Calculated properties

| Formula | Case | Theory | Result |
|---|---|---|---|
| the second transition state in the aqueous cleavage of the Si-Si bond of SiF3-Si(SiH3)(GeH3)2 (a cluster model of SiGe) by HF | 3 further explicit waters, etchant at 1 mol/L, associative path; at this point: Si-Si breaks | ωB97M-V/SMD//B3LYP-D4 | Si–Si(leaving group) Wiberg bond index 0.15; IAO atomic charge at the Si centre 2.13 e; leaving-silicon IAO charge -0.43 e |
| second transition state in the aqueous oxidation of the Si-Si bond of SiF3-SiH2SiH3 (a cluster model of silicon) by peracetic acid | 3 further explicit waters, etchant at 1 mol/L, multistep oxidation; at this point: 2 Si-O bonds form, Si-Si breaks and O-O breaks | ωB97M-V/SMD//B3LYP-D4 | Si–Si(leaving group) Wiberg bond index 0.69; IAO atomic charge at the Si centre 1.74 e; leaving-silicon IAO charge 0.15 e; Wiberg bond index (WBI) for the incipient Si–O bond 0.04 |
| the first intermediate in the aqueous cleavage of the Si-Si bond of Si(NH2)3-SiH3 (a cluster model of silicon-rich nitride) by OH⁻ | 3 further explicit waters, etchant at 1 mol/L, associative path; at this point: adduct | ωB97M-V/SMD//B3LYP-D4 | Si–Si(leaving group) Wiberg bond index 0.68; IAO atomic charge at the Si centre 1.49 e; leaving-silicon IAO charge 0.07 e; WBI of the newly formed Si–O bond 0.50 |
| second transition state in the aqueous oxidation of the Si-Si bond of SiF3-Si(OH)3 (a cluster model of silicon) by peracetic acid | 3 further explicit waters, etchant at 1 mol/L, multistep oxidation; at this point: Si-O forms, Si-Si breaks, O-O breaks and H transfer | ωB97M-V/SMD//B3LYP-D4 | Si–Si(leaving group) Wiberg bond index 0.61; IAO atomic charge at the Si centre 1.67 e; leaving-silicon IAO charge 1.47 e |